DFT results

| Crystal | Space group | Case | Method | Density of states within about 0.2 eV of the Fermi energy [states/eV per atom] |
|---|---|---|---|---|
| Sn3Si5 | #8 | under 8 GPa pressure | DFT-PBE | 0.125 |